DFT results

compound & symmetry & system & theory & net magnetic moment μ [μB/atom] \\
\hline
Mn$_{4}$GaC$_{2}$As & P-6m2 & at p = 3 GPa & SCAN & 1.1 \\